{"formula": "Rb₂HfSb₂", "sg": "#72", "xc": "GGA-PBE", "formation enthalpy [eV atom⁻¹]": -0.5}
{"formula": "ordered Na₁.₅Li₀.₅SO₄", "sg": "#81", "xc": "HSE", "formation enthalpy [eV atom⁻¹]": -1.9}
{"formula": "K2SeS2", "sg": "P21", "xc": "r²SCAN", "cell volume per atom [Å^3/atom]": 29}
{"formula": "Ba₂Cu₂ThSe₅", "sg": "#12", "xc": "r²SCAN", "reaction energy ΔE_rxn for decomposition releasing Se(s) [eV per Se atom]": 0.88, "weight loss as selenium in the first decomposition step [%]": 7.7}
{"formula": "K2HP3O9", "sg": "P1", "xc": "DD-r2SCANH", "calculated electronic band gap [eV]": 9.9}
{"formula": "vanadium pentoxide (V₂O₅)", "sg": "#80", "case": "spin-unpolarized", "xc": "r2SCAN+U", "density [g/cc]": 1.84, "expt.": "V2O5 (orthorhombic, Pmmn): density 3.36 g/cm³"}
{"formula": "Tl₂Cd₃PoTe₃", "sg": "#11", "xc": "r2SCAN+rVV10", "B0 [GPa]": 25}
{"formula": "NiMn₂OsO₆", "sg": "#1", "xc": "r2SCAN+U", "magnetic moment per atom [μB/atom]": 0.0}
{"formula": "NaTiF₅", "sg": "#11", "xc": "r2SCAN+rVV10", "shear modulus [GPa]": 20}
{"formula": "LiFe₂As₂", "sg": "#4", "xc": "r²SCAN", "density [g/cc]": 4.83, "E_compound − E_competing phases [meV per atom]": 106, "cohesive energy per atom [eV atom⁻¹]": 3.56, "DOS at the Fermi level [per eV per atom]": 0.06}
{"formula": "GdPd₈Bi", "sg": "#83", "xc": "r²SCAN", "remark": "the magnetic order is undecided", "site magnetic moment (max.) [μB]": 7.01, "magnetization [T]": 0.49, "magnitude of the spin polarization at the Fermi level [%]": 0.0, "energy change from FM to the most stable non-FM ordering [meV per magnetic atom]": 1}
{"formula": "LiSiB", "sg": "#62", "case": "spin-unpolarized", "xc": "r²SCAN", "formation enthalpy [eV atom⁻¹]": -0.1}
{"formula": "SrIrAl4Si2", "sg": "P4/mmm", "xc": "GGA-PBE", "cell volume per atom [Å^3/atom]": 19}
{"formula": "UReB₄", "sg": "#55", "xc": "r²SCAN", "density [g/cc]": 12.53}
{"formula": "Ni3Fe3O8", "sg": "Imm2", "xc": "r²SCAN", "density [g/cc]": 5.53, "E_compound − E_competing phases [meV per atom]": 40, "cohesive energy per atom [eV atom⁻¹]": 5.05}
{"formula": "Ac2AgAl", "sg": "Fm-3m", "xc": "r²SCAN", "magnetic moment per atom [μB/atom]": 0.0}